Computed values

| Crystal | System | Method | Remark | Result |
|---|---|---|---|---|
| theta-Al₂O₃ | Si dopant on an Al site next to a Ga dopant on an Al site (SiAl–GaAl), charge -1, C1 symmetry | RPBE at r2SCAN's lattice | - | shortest Si–O bond length at the defect 1.660 Å |
| O-covered Ir(111) (0.25 ML, fcc sites, 2×2) | Si atom (bonded to O and 3 C) of intact adsorbed SiMe3(OH), coverage 0.98 per nm² | r2SCAN+rVV10 | - | Si–O bond length 1.71 Å; min. Si-C bond distance 1.85 Å; longest Si-C bond distance 1.86 Å; height relative to the topmost heavy atom of the surface before adsorption 2.5 Å |
| OSiMe3- and OH-terminated amorphous SiO₂ (2.1 and 2.1 per nm², respectively) | surface Si atom (bonded to O and 2 C, and to Cl of the adsorbate; 1.1 Å below the adsorbate-free surface's top heavy atom) beside reacted BCl3 (split into CH3BCl2 (with CH3 from the slab, with no bond to the surface) and Cl (on Si)), coverage 0.69 per nm² | r2SCAN+rVV10 | one small patch, and a learned potential made the glass; the surface is metastable, as it has a lower form; other products may be lower | Si–O bond length 1.64 Å; min. Si-C bond distance 1.84 Å; longest Si-C bond distance 1.85 Å; Si–Cl bond length to the adsorbate 2.08 Å |
| amorphous Si2N2O with 1.7 NH2, 3.4 OH and 3.4 NH per nm² | surface Si atom (bonded to O and 3 N, and to O of the adsorbate; 1.9 Å below the adsorbate-free surface's top heavy atom) beside intact adsorbed acetone, coverage 0.85 per nm² | r2SCAN+rVV10 | one small patch, and a learned potential made the glass; the surface is metastable, as it has a lower form | Si–O bond length 1.66 Å; min. Si-N bond distance 1.81 Å; longest Si-N bond distance 2.09 Å; Si–O bond length to the adsorbate 1.70 Å |